Calculated properties

| compound | symmetry | case | method | remark | substitution energy E$_{sub}$ [eV] |
|---|---|---|---|---|---|
| LaPd$_{2}$Sb$_{2}$ | P4/nmm, #129 | K$_{\mathrm{La}}$ defect, 1 of 6 replaced | r2SCAN meta-GGA | doubtful: it includes the strain energy of another functional's geometry | 2.27 |
| ScBi$_{2}$SbTe$_{6}$ | - | Cd$_{\mathrm{Bi}}$ defect (site 2 of 2) in a sheet, 1 of 4 replaced | DFT (PBEsol) | - | 0.45 |
| CuPt-type InGaAs$_{2}$ | - | Ge$_{\mathrm{In}}$ defect, 1 of 7 replaced | optB88-vdW | doubtful: it includes the strain energy of another functional's geometry | 0.68 |
| Ga$_{3}$PAs$_{2}$ | Cm, #8 | S$_{\mathrm{As}}$ defect (site 1 of 4), 1 of 8 replaced | PBE+D3(BJ) | - | 0.13 |
| ThSbTe | P4/nmm, #129 | La$_{\mathrm{Th}}$ defect, 1 of 8 replaced | r2SCAN meta-GGA | - | -1.16 |
| HfWN$_{2}$ | P$\bar{6}$m2, #187 | O$_{\mathrm{N}}$ defect, 1 of 18 replaced | r2SCAN meta-GGA | - | -0.20 |
| GeBi2Te4 | - | Br substituting for Te (3-fold site) in a sheet, 1 in 16 | DFT-LDA | doubtful: it includes the strain energy of another functional's geometry | -0.37 |
| Al$_{2}$B$_{3}$P$_{5}$ | Cm, #8 | Hg$_{\mathrm{B}}$ defect (site 3 of 3), 1 of 9 replaced | DFT (PBEsol) | - | 1.71 |
| Sn$_{4}$Se$_{7}$S | P3m1, #156 | Sb$_{\mathrm{Se}}$ defect (site 3 of 3), 1 of 21 replaced | rVV10 | - | 1.18 |
| alpha-Pb$_{3}$V$_{2}$O$_{8}$ | C2, #5 | In$_{\mathrm{Pb}}$ defect (8-fold site), 1 of 6 replaced | DFT (PBE) | doubtful: it includes the strain energy of another functional's geometry | 1.33 |
| C15 HfZn$_{2}$ | - | Au$_{\mathrm{Zn}}$ defect, 1 of 16 replaced | r2SCAN meta-GGA | - | -0.30 |
| PdTeSe | P3m1, #156 | Br$_{\mathrm{Se}}$ defect, 1 of 9 replaced | SCAN | doubtful: it includes the strain energy of another functional's geometry | -0.12 |
| GaAlP$_{2}$ | P$\bar{4}$m2, #115 | Si$_{\mathrm{Ga}}$ defect, 1 of 8 replaced | revPBE+D3(BJ) | doubtful: it includes the strain energy of another functional's geometry | 1.32 |
| In$_{2}$GaP$_{2}$As | P3m1, #156 | Pb$_{\mathrm{In}}$ defect (site 4 of 4), 1 of 12 replaced | PBE+D3(BJ) | doubtful: it includes the strain energy of another functional's geometry | 1.45 |
| TaNbAsP | Pc, #7 | Mo$_{\mathrm{Nb}}$ defect, 1 of 8 replaced | r2SCAN meta-GGA | - | 1.09 |
| CoAl$_{6}$ | I4/mmm, #139 | Cu$_{\mathrm{Co}}$ defect, 1 of 5 replaced | DFT-LDA | doubtful: it includes the strain energy of another functional's geometry | 1.02 |
| Si2GeSn | R3m | Mg substituting for Sn, 1 in 7 | r2SCAN meta-GGA | doubtful: it includes the strain energy of another functional's geometry | 0.68 |
| Hf$_{3}$TiAl$_{2}$C$_{2}$ | P3m1, #156 | W$_{\mathrm{Ti}}$ defect, 1 of 4 replaced | r2SCAN meta-GGA | doubtful | 0.95 |
| BiRuO3 | R3c | Cd substituting for Bi, 1 in 6 | DFT (PBEsol) | - | 0.12 |
| Sn$_{2}$S$_{3}$Se | P3m1, #156 | As$_{\mathrm{Se}}$ defect, 1 of 4 replaced | r2SCAN+D3(BJ) | - | 1.78 |
| α-LiAlO2 | R-3m | N substituting for O, under -0.75% of biaxial strain in the (0001) plane ({111} on the underlying cubic axes), 1 in 14 | DFT (PBEsol) | - | 5.95 |
| PbAs$_{2}$O$_{6}$ | P$\bar{3}$1m, #162 | Sn$_{\mathrm{As}}$ defect, 1 of 6 replaced | SevenNet-l3i5 (machine-learned potential) | - | -0.17 |
| Sc$_{3}$AlN$_{4}$ | I4/mmm, #139 | Pb$_{\mathrm{Al}}$ defect, 1 of 4 replaced | r2SCAN meta-GGA | - | 5.44 |
| VTi3Si4 | Pmmm | Ta substituting for Ti (site 3 of 3), 1 in 12 | DFT (PBE) | doubtful: it includes the strain energy of another functional's geometry | 0.62 |